Simulation summary

ZnO:Si (P6_3mc, N_Si = 8.8×10²⁰ cm⁻³, substitutional on 2.08% of the Zn sublattice), neutral dopants arranged periodically, fixed undoped r2SCAN cell, without spin-orbit interaction
functional: LAK on r2SCAN geometries
remark: the same calculation in HSE06 missed its lab check
optical effective mass along c (undoped host with as many electrons in rigid bands): 0.508 m_e
optical effective mass perpendicular to c (undoped host with as many electrons in rigid bands): 0.526 m_e

Si3Ge (P-4m2) with Te on 12.5% of the Ge sites (1.5×10²¹ cm⁻³), ordered alloy, periodic array of neutral dopants, at the undoped r2SCAN lattice, no spin-orbit coupling
functional: TASK on r2SCAN geometries
remark: the same calculation in HSE06 missed its lab check
optical effective mass along c (undoped host with as many electrons in rigid bands): 0.516 m_e
optical effective mass perpendicular to c (undoped host with as many electrons in rigid bands): 0.430 m_e

P63mc phase of ZnO incorporating 2.6×10²¹ Mo atoms per cm³ in place of 6.25% of its Zn atoms, neutral dopants arranged periodically, fixed undoped r2SCAN cell, without spin-orbit interaction
functional: r²SCAN
remark: the same calculation in HSE06 missed its lab check
optical effective mass along c (undoped host with as many electrons in rigid bands): 0.570 m_e
optical effective mass perpendicular to c (undoped host with as many electrons in rigid bands): 0.592 m_e

InGaZnO4 (R3m) with Ti on 11.1% of the Zn sites (1.4×10²¹ cm⁻³), crystal with Ga and Zn in separate layers, periodic array of neutral dopants, at the undoped r2SCAN lattice, no spin-orbit coupling
functional: TASK on r2SCAN geometries
remark: the same calculation in HSE06 missed its lab check
optical effective mass along c (undoped host with as many electrons in rigid bands): 0.557 m_e
optical effective mass perpendicular to c (undoped host with as many electrons in rigid bands): 0.444 m_e

Ta-doped 2H-MoSe2 (P63/mmc) with 2% of Mo sites substituted (3.2×10²⁰ cm⁻³), non-SOC calculation, bulk layered phase, ordered array of charge-neutral dopants, undoped lattice constants from r2SCAN+rVV10
functional: r2SCAN on r2SCAN+rVV10 geometries
remark: the same calculation in HSE06 missed its lab check
optical effective mass along c (undoped host with as many holes in rigid bands): 1.24 m_e
optical effective mass perpendicular to c (undoped host with as many holes in rigid bands): 0.864 m_e

InGaZnO4 (R3m) with W on 11.1% of the Zn sites (1.4×10²¹ cm⁻³), crystal with Ga and Zn in separate layers, periodic array of neutral dopants, at the undoped r2SCAN lattice, site symmetry m, no spin-orbit coupling
functional: HSE06 on r2SCAN geometries
remark: this method missed its lab check
optical effective mass along c (undoped host with as many electrons in rigid bands): 1.05 m_e
optical effective mass perpendicular to c (undoped host with as many electrons in rigid bands): 0.514 m_e

V-doped 2H-MoS2 (P63/mmc) with 4.17% of Mo sites substituted (7.7×10²⁰ cm⁻³), non-SOC calculation, bulk layered phase, ordered array of charge-neutral dopants, undoped lattice constants from r2SCAN+rVV10
functional: r2SCAN on r2SCAN+rVV10 geometries
remark: the same calculation in HSE06 missed its lab check
optical effective mass along c (undoped host with as many holes in rigid bands): 1.07 m_e
optical effective mass perpendicular to c (undoped host with as many holes in rigid bands): 0.781 m_e

Si3Ge (space group P-4m2) in which Al replaces 2.08% of the Ge atoms (2.5×10²⁰ cm⁻³), periodically doped ordered alloy, neutral impurities, r2SCAN cell parameters from before doping, excluding SOC
functional: r²SCAN
remark: the same calculation in HSE06 missed its lab check
optical effective mass along c (undoped host with as many holes in rigid bands): 0.314 m_e
optical effective mass perpendicular to c (undoped host with as many holes in rigid bands): 0.319 m_e